First-principles data

Within r2SCAN+rVV10, a surface W atom (bonded to H and 10 W, and to C of the adsorbate; 0.1 Å above the adsorbate-free surface's top heavy atom; one of 2 alike) beside reacted SiH3(NiPr2) (split into C6H16NSi (on W) and H (on W)) on bare W(110) (coverage 0.88 per nm²) (remark: other products may be lower) is found to have a d(W–H) of 1.89 Å, a smallest bond length d(W–W) of 2.69 Å, a length of the longest tungsten–tungsten bond of 3.23 Å and a W–C bond length to the adsorbate of 2.29 Å.